First-principles data

compound & space group & system & method & remark & result \\
\hline
MgCd2ZnSe4 & Cm & - & TPSS & - & hole effective mass m$_h$* harmonically averaged over directions 0.298 m₀ \\
GeSi5C6 & P3m1 & +1.5% uniaxial strain along [11-20] & GFN1-xTB (tight binding) & - & hole effective mass m$_h$* harmonically averaged over directions 0.911 m₀; energy difference ΔE with respect to the unstrained lattice 2.687 meV/atom; σ (uniaxial, tension positive) 5.002 GPa \\
SrBiO2F & - & sheet & LAK & - & hole effective mass m$_h$* harmonically averaged over directions 0.523 m₀ \\
trigonal ordered Cd$_{0.5}$Zn$_{0.5}$Se & #156 & - & r²SCAN & - & hole effective mass m$_h$* harmonically averaged over directions 0.321 m₀ \\
SnAl2HfO6 & P4/mmm & - & PBE & - & hole effective mass m$_h$* harmonically averaged over directions 0.389 m₀; Hill-averaged shear modulus G$_H$ 117.9 GPa; VRH Young's modulus 294.2 GPa; elastic stiffness c11 338.3 GPa; elastic stiffness c12 148.4 GPa \\
triclinic Ge$_2$O$_4$S$_2$Ti & #1 & - & PBEsol & doubtful & hole effective mass m$_h$* harmonically averaged over directions 4.084 m₀ \\
orthorhombic CaF$_4$Hg & #65 & - & PBEsol & doubtful & hole effective mass m$_h$* harmonically averaged over directions 2.208 m₀ \\
Ba2SnTiO6 & P4/mmm & -3% biaxial strain in the (001) plane, other dimensions held & TPSS & - & hole effective mass m$_h$* harmonically averaged over directions 1.317 m₀ \\